DFT results

La3HfN4 (Cmmm)
functional: r2SCAN
hyperbolic window width: 0.00 eV
interband ε_2 averaged over 800–2500 nm: 2.1

Ni₅HfP₂ (Immm)
functional: r2SCAN
hyperbolic window width: 0.00 eV
interband ε_2 averaged over 800–2500 nm: 35